DFT results

- Zr4IrPt [P4/mcc]: r2SCAN+SOC (remark: doubtful: the average over energy may be far from the value at the Fermi level itself, and can even change the other way) density of states within about 0.4 eV of the Fermi level 1.106 states/eV per atom
- In1 N2 Zr4 [Cmcm], cadmium on the indium site, 1 in 4: r²SCAN density of states within about 0.4 eV of the Fermi level 0.362 states/eV per atom
- Bi1 In1 Sn1 [P3m1]: LDA density of states within about 0.4 eV of the Fermi level 0.533 states/eV per atom
- Al1 Sb4 Sn1 Zr10 [I422], cadmium on the antimony site, 12.5% Cd: r2SCAN+SOC density of states within about 0.4 eV of the Fermi level 0.704 states/eV per atom
- Mg1 Rh2 Si1 [P4/mmm], neutral antisite rhodium on the silicon sublattice, 32-atom cell: rSCAN density of states within about 0.4 eV of the Fermi level 0.378 states/eV per atom
- Cu7 Ni1 [P2/m], neutral copper monovacancy (site 4 of 5), 32-atom cell: r²SCAN density of states within about 0.4 eV of the Fermi level 0.448 states/eV per atom
- SrMg5In2 [Immm], Sn substituting for In, 1 in 6: HSE density of states within about 0.4 eV of the Fermi level 0.316 states/eV per atom
- Ag1 Bi2 Pt1 [P3̄m1], silicon on the bismuth site, 1 in 18: r²SCAN density of states within about 0.4 eV of the Fermi level 0.347 states/eV per atom
- Nb2 O6 V1 [P4₂/mnm], neutral niobium monovacancy, 36-atom cell: r²SCAN (remark: not the ground state) density of states within about 0.4 eV of the Fermi level 0.182 states/eV per atom, spin polarisation near the Fermi level 96.01 %, net spin moment of the cell 7 μB, largest spin moment on one atom 1.604 μB
- Ag3 Ge1 Si2 Y3 [P31m]: SCAN+rVV10 density of states within about 0.4 eV of the Fermi level 0.162 states/eV per atom
- MoP [P3m1], F substituting for P, 1 in 18: r²SCAN density of states within about 0.4 eV of the Fermi level 0.448 states/eV per atom
- Al2 Cu1 Pt1 Ru2 [Cmmm], neutral antisite ruthenium on the copper sublattice, 24-atom cell: HISS density of states within about 0.4 eV of the Fermi level 0.333 states/eV per atom